Relaxed structures from a DFT study of the aqueous oxidation of the Si-Ge bond of Si(GeH3)3-GeH3 (a cluster model of SiGe) by ClO⁻; 3 further explicit waters, one-step oxidation

They can include metastable forms and fragments. Learned potentials proposed many of the starting structures.

The reactants' complex (1 Cl, 4 Ge, 18 H, 4 O and 1 Si atoms, charge -1, singlet), relaxed in B3LYP-D4 in a continuum of water:
28
pbc="F F F"
Ge 0.364 -1.829 -1.465
Si 0.513 0.557 -1.501
Ge -1.46 1.457 -2.507
Ge 0.769 1.516 0.673
Ge 2.397 1.172 -2.841
O -1.062 -1.527 2.446
Cl -1.711 -2.954 3.109
O -2.997 -0.548 0.889
O 1.549 -2.018 2.194
O -0.822 0.316 4.353
H -0.759 -2.33 -0.538
H 1.697 -2.458 -1.01
H 0.067 -2.334 -2.895
H -1.67 0.877 -3.922
H -2.716 1.13 -1.669
H -1.361 2.993 -2.628
H 1.002 3.038 0.542
H -0.485 1.298 1.54
H 1.986 0.919 1.413
H 2.517 2.707 -2.948
H 3.707 0.63 -2.229
H 2.265 0.601 -4.269
H -2.244 -0.901 1.444
H -2.575 -0.013 0.202
H 0.573 -1.816 2.266
H 1.938 -1.202 1.846
H -0.925 -0.388 3.649
H -0.559 1.104 3.856

The products' complex (1 Cl, 4 Ge, 18 H, 4 O and 1 Si atoms, charge -1, singlet), relaxed in B3LYP-D4 in a continuum of water:
28
pbc="F F F"
Ge -0.316 2.806 1.819
Si -0.532 0.895 0.384
Ge -1.808 1.546 -1.54
Ge -1.623 -0.865 1.59
Ge 2.382 1.264 -0.841
O 0.978 0.344 -0.081
Cl 1.815 -4.248 0.586
O 0.824 -2.125 -1.482
O -1.809 -2.51 -2.187
O 2.108 -1.395 1.906
H 0.603 2.501 3.023
H 0.268 4.022 1.068
H -1.704 3.205 2.363
H -1.812 0.455 -2.633
H -1.246 2.837 -2.174
H -3.271 1.82 -1.129
H -1.105 -0.943 3.041
H -1.41 -2.238 0.925
H -3.138 -0.576 1.641
H 2.843 2.273 0.219
H 1.816 1.937 -2.098
H 3.407 0.167 -1.135
H 0.888 -1.281 -0.99
H 1.127 -2.812 -0.84
H -0.868 -2.368 -1.918
H -2.171 -1.614 -2.258
H 2.023 -2.295 1.517
H 1.732 -0.803 1.225
